First-principles data

crystal, space group, system, functional, remark, result
orthorhombic NiIr₂Sn₆, "Immm, No. 71", slab: large, DFT-r2SCAN, -, r²SCAN adsorption energy of H -0.24 eV; r²SCAN adsorption energy of O 0.98 eV
CoTi2Se4, C2/m, "(100) surface, slab: large", DFT-r2SCAN, -, r²SCAN adsorption energy of H 0.18 eV; adsorption energy of OH calculated with the r²SCAN functional -0.42 eV; r2SCAN adsorption energy of H relative to that of OH 0.59 eV
tetragonal chromium monoboride(112) slab, "I4₁/amd, No. 141", slab: large, DFT-r2SCAN, -, r²SCAN adsorption energy of H -0.58 eV; r²SCAN adsorption energy of N -1.11 eV; difference in adsorption energies (H minus N) at the r²SCAN level 0.54 eV
orthorhombic Ta₃AlN(130) slab, "Cmcm, No. 63", -, DFT-r2SCAN, -, r²SCAN adsorption energy of H -0.95 eV
tetragonal LuScSb₂, "P4/mmm, No. 123", slab: large, DFT-r2SCAN, -, r²SCAN adsorption energy of H 0.88 eV; adsorption energy of CO calculated with the r²SCAN functional -0.78 eV; r2SCAN adsorption energy of H relative to that of CO 1.65 eV
FeB, Cmcm, "(010) surface, slab: large", DFT-r2SCAN, -, r²SCAN adsorption energy of H -0.03 eV
CaPdIn2, Cmcm, "(010) surface, slab: large", DFT-r2SCAN, -, r²SCAN adsorption energy of H -0.09 eV; adsorption energy of CO calculated with the r²SCAN functional -0.81 eV; r2SCAN adsorption energy of H relative to that of CO 0.72 eV
MoGaSi, Fdd2, slab: large, DFT-r2SCAN, −0.30 eV and −0.29 eV on other faces, r²SCAN adsorption energy of H -0.58 eV